ScMn6GaGe5 (P-6m2), j: 0.68, double counting: fixed, bands: pbesol, kelvin: 600
functional: PBEsol+DMFT at 600 K with J = 0.68 eV and a fixed double counting
spectral weight on magnetic ions normalised to the total at the poorer edge of the DMFT energy gap, assigned 0 if there is no gap or a broad band sets it: 0.00 %

GdNi3 (R-3m), (10-11) surface
functional: DFT-r2SCAN
surface energy per unit area: 1.78 J/m^2

cation-ordered wurtzite Zn<sub>3</sub>WN<sub>4</sub>
functional: AFQMC on the volume (with the RPA's size correction)
B<sub>AFQMC</sub>: 146.4 GPa
equilibrium volume V<sub>0</sub> from auxiliary-field QMC: 12.32 Å³/atom
ΔV/V (AFQMC − DFT): 1.1 %

bis(pentafluorophenyl)tellurium (P2<sub>1</sub>)
functional: r2SCAN+D4
crystal lattice energy: 108.1 kJ/mol

(102) PrTiN<sub>2</sub> surface (Pmmn)
functional: DFT-r2SCAN
surface energy per unit area: 1.51 J/m^2

Heusler Co<sub>2</sub>FeSi
functional: DFT-r2SCAN
elastic shear modulus: 124 GPa
Young's modulus: 315 GPa

TiMnPt2 (P4/mmm)
functional: DFT-r2SCAN
formation energy from the elements: -0.88 eV/atom

Bi<sub>2</sub>Ge<sub>2</sub>Se<sub>5</sub> (P-3m1)
functional: HSE06+D3
volume per atom: 24.6 Å³/atom

(401) Fe<sub>13</sub>Ge<sub>2</sub> surface (C2/m)
functional: DFT-r2SCAN
surface energy per unit area: 2.20 J/m^2

Sr3Al3N5 (P-1)
functional: diffusion Monte Carlo on cohesion (with LDA's fixed nodes)
DMC atomization energy per atom: 4.88 eV/atom

(131) Mn<sub>3</sub>Al<sub>2</sub>B<sub>2</sub> surface (Cmmm)
functional: DFT-r2SCAN
vacuum work function: 4.38 eV

BaSe2S (P-421m)
functional: r2SCAN+rVV10
bulk modulus B<sub>0</sub>: 37 GPa